First-principles data

formula	symmetry	system	theory	result
WYbO4	Pbcn	-	r2SCAN	shear modulus 44 GPa; Young's modulus 117 GPa
FePd6	C2/m	-	r2SCAN	shear modulus 61 GPa; Young's modulus 165 GPa
TcMo11La11SrN36	P1	-	HSEsol	heat of formation -0.93 eV atom⁻¹
(100)-oriented rock-salt tantalum carbide surface	Fm-3m	slab: large	r2SCAN	DFT-r2SCAN adsorption energy of atomic fluorine -1.67 eV
Sc2GeS	P4/nmm	-	r2SCAN	bulk modulus B 87 GPa
Pt3OsSb3As3Te2	P2_1	neutral Sb vacancy, Sb-rich conditions	r²SCAN+rVV10	formation energy E_f 3.73 eV
PbLa2S4	I-42d	interstitial H	r²SCAN, against HSE06's band edges	donor level below the CBM 0.88 eV; acceptor ionisation energy (EA − EV) 1.91 eV; depth of the deepest CTL from the closest band edge 0.88 eV
Lu5CdSc5SiO18	Pc	-	r²SCAN0	mean atomic volume 12.4 Å^3/atom
TaTi2C3	P4/nmm	-	r2SCAN	theoretical density 8.23 g/cc; E_compound − E_competing phases 35 meV atom⁻¹; cohesive energy 7.61 eV atom⁻¹; total density of states (TDOS) at EF 0.24 per eV per atom
ScIn3O6	R3	-	G0W0 with spin-orbit coupling	theoretical band-gap energy 4.03 eV
SrMgTe2	P2/m	-	r²SCAN+rVV10	shear modulus 12 GPa; Young's modulus 33 GPa
MgPbCaTe3	C2/m	H interstitial defect	r²SCAN, against HSE06's band edges	donor level below the CBM 0.97 eV; acceptor ionisation energy (EA − EV) 0.85 eV; depth of the deepest CTL from the closest band edge 0.85 eV; formation energy of H_i⁺ at the VBM relative to H2 gas 1.09 eV
Y4K3Te8	R-3m	-	r²SCAN+rVV10	theoretical density 4.71 g/cc; E_compound − E_competing phases 65 meV atom⁻¹; cohesive energy 4.23 eV atom⁻¹; total density of states (TDOS) at EF 0.28 per eV per atom
Au2Ba3Se2	I2_13	-	r2SCAN	theoretical density 6.95 g/cc; E_compound − E_competing phases 182 meV atom⁻¹; cohesive energy 4.10 eV atom⁻¹
Nb20TaSc2S40	P-1	-	LDA	shear modulus 50 GPa; Young's modulus 121 GPa
(NH4)2Cd(NH3)2(C2O4)Cl2	P-1	gap: HSE06	the Bethe-Salpeter equation (on r²SCAN's bands, from HSE06's gap)	optical gap (first bright exciton, based on the HSE06 fundamental gap) 4.64 eV